Computed values

crystal & symmetry & case & functional & remark & result \\
\hline
NbTaSi & No. 69 & - & r²SCAN & - & a 5.072 Å; lattice parameter b 8.738 Å; lattice constant c 8.747 Å; crystallographic density Dx 10.35 g/cm^3; mean NN distance 2.604 Å; min. internuclear distance 2.536 Å \\
Sc4GeTe4 & No. 12 & Bi-for-Te substitution (4-fold site), 1-in-24 replacement & r²SCAN & - & a 13.71 Å; lattice parameter b 4.074 Å; lattice constant c 10.08 Å; average nearest-neighbor distance at the 4-coordinate dopant site 2.944 Å; atomic volume change ΔΩ/Ω0 0.026 % \\
Ru3WTa4 & No. 139 & - & r²SCAN & - & a 4.491 Å; lattice constant c 12.66 Å \\
InSc3N2 & No. 194 & P-for-N substitution, 25% P doping & r²SCAN & - & a 3.329 Å; lattice constant c 20.56 Å; average nearest-neighbor distance at the 6-coordinate dopant site 2.516 Å; atomic volume change ΔΩ/Ω0 8.530 % \\
ZnCoRhTi & No. 216 & - & r²SCAN & - & a 5.911 Å; crystallographic density Dx 8.845 g/cm^3; mean NN distance 2.560 Å; min. internuclear distance 2.560 Å \\
Hg4Au3AgS4 & No. 2 & - & GGA-PBEsol & - & a 6.254 Å; crystallographic density Dx 9.546 g/cm^3; mean NN distance 2.354 Å; average distance d_avg from S to the 3 nearest atoms 2.359 Å \\
GaTa4C3 & No. 194 & N-for-C substitution (site 1 of 2), 16.7% N doping & r²SCAN & - & a 3.140 Å; lattice constant c 23.73 Å; average nearest-neighbor distance at the 6-coordinate dopant site 2.279 Å; atomic volume change ΔΩ/Ω0 -0.158 % \\
Hf3S4SeTe & No. 8 & - & r2SCAN+D3(BJ) & - & a 19.23 Å; lattice parameter b 3.704 Å; lattice constant c 6.222 Å \\
MoV7 & No. 166 & - & r²SCAN & - & a 8.406 Å; lattice constant c 10.62 Å \\
InGa7Te2Se6 & P1 & S substituting for Te (next to 1 Ga and 2 In), 1 in 4 & rVV10 & - & a 3.923 Å; lattice parameter b 6.797 Å; lattice constant c 16.91 Å; average nearest-neighbor distance at the 3-coordinate dopant site 2.500 Å; atomic volume change ΔΩ/Ω0 -2.022 % \\
RuThSi3 & No. 107 & As-for-Si substitution (4-fold site), 1-in-15 replacement & r²SCAN & - & a 4.251 Å; lattice constant c 9.864 Å; average nearest-neighbor distance at the 4-coordinate dopant site 2.531 Å; atomic volume change ΔΩ/Ω0 0.705 % \\
L12 Pt3Sn & Pm-3m & Al substituting for Pt, 1 in 24 & r²SCAN & - & a 4.027 Å; average nearest-neighbor distance at the 12-coordinate dopant site 2.801 Å; atomic volume change ΔΩ/Ω0 0.136 % \\
antiperovskite NiFe3N & - & Cu-for-Ni substitution, 1-in-8 replacement & GGA-PBEsol & - & a 3.689 Å; average nearest-neighbor distance at the 12-coordinate dopant site 2.662 Å; atomic volume change ΔΩ/Ω0 -0.849 % \\
Zr2Hf5N7 & No. 139 & C-for-N substitution (site 2 of 4), 14.3% C doping & r²SCAN & - & a 3.224 Å; lattice constant c 31.95 Å; average nearest-neighbor distance at the 6-coordinate dopant site 2.273 Å; atomic volume change ΔΩ/Ω0 1.158 % \\
InNi2La & No. 194 & - & r²SCAN & - & a 4.447 Å; lattice constant c 9.386 Å \\
AlGa2Au3 & No. 59 & - & r²SCAN & - & a 3.740 Å; lattice parameter b 10.60 Å; lattice constant c 5.240 Å; crystallographic density Dx 12.11 g/cm^3; mean NN distance 2.576 Å; min. internuclear distance 2.553 Å \\
Ga2Ti3O & No. 213 & Pb-for-Ga substitution, 1-in-8 replacement & r²SCAN & - & a 6.890 Å; average nearest-neighbor distance at the 12-coordinate dopant site 2.864 Å; atomic volume change ΔΩ/Ω0 2.947 % \\
NiPt2Fe6Mn & No. 99 & Cr-for-Fe substitution (next to 8 Fe and 4 Ni), 4.17% Cr doping & GGA-PBEsol & doubtful & a 2.657 Å; lattice constant c 16.81 Å; average nearest-neighbor distance at the 12-coordinate dopant site 2.507 Å; atomic volume change ΔΩ/Ω0 -0.169 % \\
MnTe2 & P-3m1 & Fe substituting for Mn, 1 in 9 & rVV10 & - & a 3.891 Å; lattice constant c 6.048 Å; average nearest-neighbor distance at the 6-coordinate dopant site 2.641 Å; atomic volume change ΔΩ/Ω0 -1.236 % \\
germanium(II) iodide (GeI2) & No. 166 & - & r2SCAN+rVV10 & - & a 4.222 Å; lattice constant c 62.15 Å; crystallographic density Dx 5.085 g/cm^3; mean NN distance 3.000 Å; mean interlayer spacing ⟨d⟩ 6.905 Å \\
Sc6P3As2Sb & No. 2 & Hf-for-Sc substitution (next to 2 As, 3 P and 1 Sb), 1-in-18 replacement & r²SCAN & - & a 3.845 Å; lattice parameter b 7.746 Å; lattice constant c 8.643 Å; average nearest-neighbor distance at the 6-coordinate dopant site 2.713 Å; atomic volume change ΔΩ/Ω0 -0.331 % \\
lanthanum orthovanadate (LaVO4) & No. 14 & In-for-vanadium substitution, 12.5% In doping & HSE & - & a 6.848 Å; lattice parameter b 7.281 Å; lattice constant c 8.399 Å; average nearest-neighbor distance at the 4-coordinate dopant site 2.056 Å; atomic volume change ΔΩ/Ω0 2.070 % \\
Pt4HfS4Se6 & No. 12 & - & r2SCAN+D3(BJ) & - & a 21.68 Å; lattice parameter b 3.658 Å; lattice constant c 8.411 Å \\
CuAuBa2 & No. 26 & - & r²SCAN & - & a 4.704 Å; lattice parameter b 6.483 Å; lattice constant c 8.627 Å \\